Computed values

Calculations on BaPdAlSi₂ (No. 119) (cell parameters taken from CaPdAlSi₂) with hybrid DFT (HSE06) yield a calculated E$_g$ of 0.0 eV.
With hybrid DFT (HSE06), we obtain for BeGePAs (I2$_1$2$_1$2$_1$) a calculated E$_g$ of 1.4 eV.
Calculations on AgScSe$_2$ (R$\bar{3}$m) with DFT (PBEsol) yield a calculated E$_g$ of 0.7 eV.
With hybrid DFT (HSE06), we obtain for TaNbGe (I4mm) (constrained to the TaNbSn lattice) a calculated E$_g$ of 0.0 eV.
With r2SCAN+rVV10, we obtain for Sr2IrPtN2 (Pmmm) a calculated E$_g$ of 0.0 eV.
With hybrid DFT (HSE06), we obtain for BeCd$_3$Se$_2$Te$_2$ (C2) a calculated E$_g$ of 2.0 eV.
Calculations on pseudowollastonite-type SrSiO$_3$ (+2.4% (001) biaxial strain) with AM05 yield a calculated E$_g$ of 4.7 eV.
Calculations on InAl$_7$N$_5$AsP$_2$ (Pm) (ε_[010] = +1%, uniaxial) with hybrid DFT (HSE06) yield a calculated E$_g$ of 0.5 eV.